Computed values

Na–Ru pair (neutral atoms, isolated), lowest-energy spin-unrestricted solution found; scalar-relativistic PBE0 (remark: unlike r2SCAN's); net number of unpaired spins at a separation of 0.6 Å: 3